First-principles data

When an ultrathin sheet of VHf₂S₄Se₂ (space group Cm) (1 layer thick) is calculated with PBE+D3(BJ), the cleavage energy is 0.46 J/m^2.
When a sheet of Pt2SSe3 (space group Pm) (1 layer) is calculated with r2SCAN+rVV10, the cleavage energy is 0.35 J/m^2.
We ran PBE+D3(BJ) on an ultrathin sheet of Ga₂TeSe (space group P3̄m1) (thickness of 2 layers) and found that its cleavage energy is 0.35 J/m^2.
We ran rev-vdW-DF2 on an ultrathin sheet of tungstenite (WS₂) (space group P6₃/mmc) (thickness of 3 layers) and found that its cleavage energy is 0.39 J/m^2.
We ran PBE+D3(BJ) on an ultrathin sheet of AlInCdS₄ (space group R3m) (thickness of 2 layers) and found that its cleavage energy is 0.30 J/m^2.
We ran PBE+D3(BJ) on an ultrathin sheet of chloromagnesite (MgCl₂) (thickness of 2 layers) and found that its cleavage energy is 0.21 J/m^2.
We ran PBE+D3(BJ) on an ultrathin sheet of SnHfSe₄ (space group C2/m) (thickness of 2 layers) and found that its cleavage energy is 0.40 J/m^2.
We ran DFT (LDA) on an ultrathin sheet of alpha-SnSe (thickness of 4 layers) and found that its cleavage energy is 0.39 J/m^2.
When an ultrathin sheet of WTaS₂Se₂ (space group Pm) (thickness of 2 layers) is calculated with PBE+D3(BJ), the cleavage energy is 0.62 J/m^2.
When an ultrathin sheet of ZrHfS₄ (space group P2/m) (1 layer thick) is calculated with r2SCAN+D3(BJ)-ATM, the cleavage energy is 0.26 J/m^2.
When an ultrathin sheet of trigonal SbI₃ (1 layer thick) is calculated with SevenNet-0+D3(BJ) (machine-learned potential), the cleavage energy is 0.20 J/m^2.
When an ultrathin sheet of Al₂TeSe (space group R3m) (1 layer thick) is calculated with PET-OMat-S+D3(BJ) (machine-learned potential), the cleavage energy is 0.28 J/m^2.
When an ultrathin sheet of TiSSe (space group P3m1) (thickness of 5 layers) is calculated with PBE+D3(BJ), the cleavage energy is 0.56 J/m^2.
We ran MACE-MPA-0+D3(BJ) (machine-learned potential) on a sheet of 1T-HfS2 (space group P-3m1) (4 layers) and found that its cleavage energy is 0.37 J/m^2.
We ran rev-vdW-DF2 on an ultrathin sheet of 2H-WTe₂ (thickness of 3 layers) and found that its cleavage energy is 0.38 J/m^2.
We ran PBE+D3(BJ) on a sheet of 2H-NbS2 (space group P63/mmc) (1 layer) and found that its cleavage energy is 0.53 J/m^2.